First-principles data

Compound  Space group  System  Functional  Electron affinity χ [eV]
BaSrSeTe  R3m  (11-20) surface, 7.0 Å film  PBEsol+D3(BJ)  2.68